Simulation summary

A Bi_{Sb} (q = 0) center in Bi₂Sb₂Se₃Te₃ in P1̄, triclinic (cell size N_atoms = 30) was studied in PBE+D3(BJ), where its mean outward shift of the defect site's first shell of neighbours equals 0.052 Å and its largest shift of a host atom equals 0.087 Å.
SiGe₅ in I4̄m2, tetragonal was studied in PBEsol, where its calculated widest gap near the Fermi level equals 0.329 eV and its calculated gap between filled and empty levels equals 0.329 eV.
Within PBEsol, the (001) surface of rock-salt ZrN in Fm-3m (4.6 Å film) is found to have a mean distance to the nearest neighbour of 2.220 Å, a distance between the film's outermost nuclei of 2.321 Å and a shortest distance between two atoms of 2.220 Å.
a (100)-oriented Mn₂Fe₂Co surface in C2/m, monoclinic (film 11.5 angstroms in thickness) was studied in PET-OMat-S (machine-learned potential), where its surface energy equals 2.70 J/m2.
A Nᵢ (q = 0) center in simple cubic germanium (32-site supercell, all Δμ = 0 relative to the elemental phases) was studied in LDA (remark: doubtful), where its defect formation energy equals 2.60 eV.
a (112̄0)-oriented CuPt-ordered GaAlAs₂ surface in R3m, rhombohedral (film 4.0 angstroms in thickness) was studied in PBEsol, where its electron affinity equals 3.78 eV.
Within MACE-MPA-0 (machine-learned potential), the (0001) surface of ilmenite CdSnO3 in R-3 (15.0 Å film) is found to have a surface energy of 0.63 J/m2.
Cu₂ScInW₄O₁₆ in C2, monoclinic was studied in r2SCAN, where its hole mass (harmonic mean over directions) equals 2.160 m_e.
A V_{Ta} (q = 0) center in ZrTaC₂ in R3̄m, rhombohedral (cell size N_atoms = 28) was studied in PBEsol, where its density of states within about 0.4 eV of the Fermi level equals 0.262 states/eV per atom.
Within PBE, Li₃NbS₄ in P4̄3m, cubic is found to have a bulk modulus of 10 GPa.
Within r2SCAN, Cd3HgSeS3 in Pm is found to have a calculated band gap of 0.84 eV.
Experiment gives GaP0.5As0.5 (alloy, F-43m) a smallest direct gap of 2.04 eV (polycrystal, 1e+17 carriers per cm³, 300 K, electroreflectance). Within HSE06@PBE, Ga₂PAs in Pmn2₁, orthorhombic is found to have a calculated smallest direct gap of 1.985 eV.
Within LDA (VWN), TaWC₂ in P6̄m2, hexagonal is found to have a calculated band gap of 0.00 eV.
A v_{Ta} (q = 0) center in Ti₂TaVSi₄ in Pmm2, orthorhombic (cell size N_atoms = 32) was studied in PBE, where its mean outward shift of the defect site's first shell of neighbours equals -0.032 Å and its largest shift of a host atom equals 0.347 Å.
Within optB88-vdW, In₅SiGa₂Te₂Se₆ in Cm, monoclinic (middle dopant–dopant configuration) is found to have a calculated gap between filled and empty levels of 0.000 eV.
A Si_{Pd} (q = 0) center in PtPdSi₂ in Pmc2₁, orthorhombic (biaxially strained by -2% in the (001) plane (ordered-cell indices), supercell of 32 atoms, chemical potentials of the pure elements) was studied in PBE, where its defect formation energy equals 2.95 eV.
When bulk FeAs2 (marcasite, Pnnm) is measured, the band gap is 0.2 eV. Within rev-vdW-DF2, a (100) slab of iron diarsenide (FeAs₂) in Pnnm, orthorhombic (film 7.9 angstroms in thickness) (remark: doubtful) is found to have a calculated band gap of 0.00 eV.
a (110)-oriented thortveitite-type copper(II) diphosphate surface (film 5.2 angstroms in thickness) was studied in PBE, where its ionization energy equals 7.00 eV.
Within r2SCAN, a sheet of Hf3ZrSe6S2 (remark: doubtful) is found to have a mean electron mass of 0.37 m_e.
A (110) film of AuCu (about 10 Å thick, with Ir for the outermost Au) was studied in LDA (remark: doubtful), where its density of states within about 0.2 eV of the Fermi level equals 0.865 states/eV per atom.
Within LDA, SnW₃O₈ in Immm, orthorhombic (remark: doubtful: it includes the strain energy of another functional's geometry) is found to have an energy of formation of -2.13 eV/atom.
InSbSTe₂ in R3m, rhombohedral was studied in PBE+D3(BJ), where its lattice constant a equals 4.180 Å, its lattice constant c equals 27.96 Å, its density equals 6.167 g/cm³, its mean distance to the nearest neighbour equals 2.855 Å and its mean spacing of the layers equals 9.322 Å.
A 2D slab of Sn₂SSe₂Te in Pm, monoclinic (2-layer-thick film) was studied in r2SCAN+D3(BJ) (remark: doubtful), where its ionization energy equals 5.73 eV.
Within r2SCAN, a 2D slab of platinum(IV) selenide (PtSe₂) is found to have an electron affinity of 4.42 eV.